| Crystal | Space group | Case | Functional | Remark | Result |
|---|---|---|---|---|---|
| cubic aluminum (Al) | #225 | Mn-Ti complex formed by replacing two Al atoms with one Mn and one Ti, 3.92 Å pair in a 108-site cell, parent sites 3.99 Å apart, 4 host atoms common to both first shells | PBEsol on rescaled r²SCAN geometries | the same calculation in r2SCAN missed its lab check on indium's pairs in Cu and Ag; may not be converged with the k-mesh | binding energy (positive if they attract) 0.019 eV |
| interfacial Mg at coincident W(001)/TiN(001) | - | one impurity atom per 0.80 nm², near-coincidence match of 8:9 surface cells, in-plane rotation 45°, misfit accommodated by straining TiN -0.2% and -0.2% | DFT (PBEsol) | the same calculation in r2SCAN missed its lab check; an idealized interface, with no sites tried inside the TiN | Rice-Wang change in the work of separation per solute atom (negative if embrittling) (solute on the TiN fracture surface) 1.11 eV |